DFT results

- beta-silicon nitride, phosphorus on the silicon site (P_Si), N↑ − N↓ equivalent to 0 μB at q = -1 and 1 μB at q = -2: HSE06 (remark: it has rearranged away from the named sites; one charge is never the lowest (negative U)) mass-weighted displacement ΔQ between the charge states (-1/-2) 2.81 amu^½ Å, largest displacement of an atom between the charge states (-1/-2) 0.42 Å
- benzotriazole adsorbed on bare Co(0001), molecular adsorption, coverage 1.19 nm⁻²: r2SCAN+rVV10 (remark: this method missed its lab check) adsorption energy (negative if bound) -1.91 eV
- reaction Sc(Me-amd)(Cp)* → Sc(Cp)* + Me-amd* on Al/Sc-terminated Al3Sc(111), Me-amd: N,N'-dimethylacetamidinate: RPBE//rev-vdW-DF2 (remark: this method puts whole depositions too far uphill) reaction energy (each species adsorbed separately) 0.85 eV
- step in which adsorbed HCOOH and adsorbed O react to give adsorbed HCOO and adsorbed OH on Ru(0001): RPBE//rev-vdW-DF2 (remark: not checked against measurements) reaction energy (each species adsorbed separately) -0.19 eV
- reaction C₂F₅CN(g) → CF₂CF₂CN(g) + F(g), parent molecule: pentafluoropropionitrile: ωB97M-V//ωB97X-D3(BJ) (remark: not checked against measurements) bond dissociation energy at 0 K 5.35 eV
- P21/c monoclinic phase of Hf₀.₅Zr₀.₅O₂ with Ga dopants on 12.5% of cation sites and Nb co-dopants on 12.5%, cell and ions relaxed to zero stress, single Hf₁₂Zr₁₂Ga₄Nb₄O₆₄ SQS cell: r2SCAN+rVV10 (remark: not checked against measurements) Hill bulk modulus 200 GPa, Hill shear modulus 83 GPa
- 5-layer stack of BN in Ab Ca Ac Ca Ac stacking, stacking written from the bottom layer up, anion sites capitalized: HSE06 on r2SCAN+rVV10 geometries (remark: not checked against measurements) calculated band gap 5.59 eV
- 180° (010) wall between ferroelectric domains of Pca21 orthorhombic Hf₀.₅Zr₀.₅O₂, with the tetragonal pattern reversed and the polar layers in register, which is locally Pbca, cations ordered in planes that alternate along c: r2SCAN+rVV10 (remark: not checked against measurements) wall energy -30.5 mJ/m², barrier for the whole wall to move one step (with oxygen crossing the cation plane) 211.0 mJ/m², field that removes the barrier for the whole wall to move at 0 K (with oxygen crossing the cation plane) 14 MV/cm, change in polarization across the wall (with oxygen crossing the cation plane) 134.4 μC/cm², expansion across the wall -3 pm
- amorphous oxide with a metal composition of In:Ga:Zn = 10:1:1, In atom (bonded to 4 O; to 5 O without the defect; 2.33 Å from the defect) at an O vacancy holding two H (charge +2; as one H on metal and a hydroxyl; the missing O was bonded to 3 In; nearest metals In at 1.8 Å, In at 2.3 Å, In at 2.3 Å, In at 3.2 Å and In at 3.6 Å): LAK on r2SCAN geometries (remark: such values missed their lab check, which had only other elements; a learned potential made the glass) quadrupole coupling C_Q of ¹¹⁵In -280 MHz
- gas-phase reaction Hf(CH3O)(MeCp)2(CH3) + C6H5OH → Hf(OC6H5)(MeCp)2(CH3) + CH3OH, second reactant: a molecular model of a phenolic hydroxyl; surface modeled: an oxidised carbon mask, or a resist: PW6B95-D3(BJ)//ωB97X-D3(BJ) (remark: not checked against measurements) reaction enthalpy at 298 K -16.2 kJ/mol
- Hf-site La at the (011) head-to-tail 90° domain boundary in ferroelectric Pca21 HfO₂, b–c twin boundary via (a,c,b), defect with q = -1 at (0, 0, 0) in nonpolar parent coordinates, areal defect density 1/(74 Å²), boundary migrates with O remaining in the same cation tetrahedron: HSE06 on r2SCAN+rVV10 geometries (remark: not checked against measurements; the periodic cell distorts the wall's potential step; the wall slides freely from some places; uncorrected for its images' field, which can attract the wall) highest overall climb for the wall to pass the defect (easier direction) 0.274 eV, highest overall climb for the wall to pass the defect (harder direction) 0.427 eV
- aqueous conversion of [MoF3(OH)(H2O)2] (distorted octahedral, triplet) to [MoF3(OH)(H2O)2] (octahedral, singlet): ωB97M-V/SMD//B3LYP-D4 with no outer waters (remark: not checked against measurements) standard Gibbs energy change at 25 °C 73.2 kJ/mol
- amorphous InGaZnO₄ with a low mass density of 5.53 g cm⁻³, O atom (bonded to 2 Ga and 1 Zn at 1.85 to 2.13 Å), pristine, quenched model 8: LAK on r2SCAN geometries (remark: such values missed their lab check; a learned potential made the glass) quadrupole coupling C_Q of ¹⁷O 3.91 MHz
- monoclinic P21/c Hf₀.₅Zr₀.₅O₂ with 6.25% cation-site Fe doping and 1.56% of O sites vacant for charge compensation, cell and ions relaxed to zero stress, single Hf₁₅Zr₁₅Fe₂O₆₃ SQS cell: r2SCAN+rVV10 mean static permittivity (at fixed strain) 18.8, lowest principal static permittivity (at fixed strain) 15.9, middle principal static permittivity (at fixed strain) 19.7, highest principal static permittivity (at fixed strain) 20.9
- bare Rh(111), N atom (bonded to 2 C and Si, and to Rh of the surface; one of 2 alike) of intact adsorbed SiH(NMe2)3, coverage 1.01 per nm²: r2SCAN ΔSCF on r2SCAN+rVV10 geometries (remark: its lab check passed, but had no case like this; partly dissociated, with a bond stretched by over 18%; at best metastable, as a reacted form is lower) core-level N 1s binding energy (from the Fermi level, calibrated to one measured line) 398.18 eV
- bond-breaking step that turns adsorbed CO₂ into adsorbed CO plus oxygen adatom on Co/Si-terminated CoSi₂(110): optB88-vdW//rev-vdW-DF2 (remark: not checked against measurements) reaction energy (each species adsorbed separately) -1.75 eV